Calculated properties

orthorhombic tridymite (O2Si) [C2221], (1 1 0) facet, 13.2 Å film
functional: PBE+D3(BJ)
ionization potential: 6.5 eV
experiment: O2Si (amorphous): ionisation energy 9.4 eV

Ga5P2As3 [Imm2], (100) surface, 7.9 Å film
functional: HSE06@PBE
ionization potential: 5.5 eV

matlockite-type BaFI, (1 0 0) facet, 11.5 Å film
functional: HSE06@PBE
ionization potential: 5.8 eV

HfZrO4 [Pc], (010) surface, 15.7 Å film
functional: DFT (PBEsol)
ionization potential: 7.3 eV

SnBiSbTe4 [R3m], sheet, 2 layers
functional: rev-vdW-DF2
remark: doubtful
ionization potential: 5.0 eV

SrH2 [Fm-3m], (111) surface, 16.9 Å film
functional: DFT (PBEsol)
ionization potential: 3.9 eV

zinc-blende GeSi, (1 1 0) facet, 3.9 Å film, hydrogen-capped
functional: DFT (r2SCAN)
ionization potential: 5.2 eV

cubic InO6PSr2 [Fm-3m], (1 1 0) facet, 8.2 Å film
functional: HSE06@PBE
ionization potential: 6.4 eV

monoclinic GaN6Sc5 [C2/m], (1 0 0) facet, 13.5 Å film
functional: vdW-DF2
ionization potential: 3.6 eV

trigonal Cd2SSe [P3m1], (11-20) facet, 8.6 Å film
functional: DFT (PBE)
ionization potential: 6.0 eV

xenotime-type LuO4P, (1 1 0) facet, 7.2 Å film
functional: DFT (r2SCAN)
ionization potential: 7.8 eV

Sn4GeSeTe4 [R3m], (11-20) surface, 6.5 Å film
functional: WC
ionization potential: 4.7 eV

trigonal AsCd2Cl [P3m1], (11-20) facet, 9.0 Å film
functional: PBE+D3(BJ)
ionization potential: 5.1 eV

Y2Se3 [R-3m], sheet, 3 layers
functional: DFT (r2SCAN)
ionization potential: 6.8 eV

BaPbSn2F8, neutral F vacancy (site 3 of 4) in a sheet, 24-atom cell
functional: DFT (PBE)
remark: doubtful
ionization potential: 3.0 eV

tetragonal As3GaIn2 [I-4m2], (1 0 0) facet, 8.4 Å film
functional: HSE03
ionization potential: 5.2 eV

monoclinic AlGaN4Y2 [Cm], (0 1 0) facet, 3.5 Å film
functional: DFT (PBEsol)
ionization potential: 3.8 eV

monoclinic MoSe4W [C2/m], sheet, 1 layer
functional: HSE06@PBE
ionization potential: 5.3 eV

monoclinic S3SeSn2 [Pm], sheet, 1 layer
functional: SCAN
remark: doubtful
ionization potential: 6.7 eV

orthorhombic AsNa [P212121], (1 0 0) facet, 5.9 Å film
functional: DFT (PBEsol)
ionization potential: 3.7 eV

LiPZn, (110) film, about 8 Å thick
functional: DFT (r2SCAN)
ionization potential: 4.2 eV

Al6As4SbP [Cm], (010) surface, 18.4 Å film
functional: PBEsol+D3(BJ)
ionization potential: 5.2 eV

CaH4Rb2, (001) film, about 15 Å thick, with Br for the outermost H
functional: rev-vdW-DF2
ionization potential: 6.0 eV

layered hexagonal AlN, (11-20) facet, 6.6 Å film
functional: DFT (PBE)
ionization potential: 4.9 eV
experiment: AlN (P63mc): ionisation energy 9.5 eV (air-exposed epitaxial film, unchanged after sputter and anneal, synchrotron ARUPS)